Simulation summary

- In₆C₃N₂ (R-3m, no. 166): DFT (r2SCAN) volume 16.6 Å³ per atom
- AgBiSiSe₄ (P1, no. 1): DFT (r2SCAN) (remark: doubtful) hole mass (harmonic mean over directions) 0.985 m_e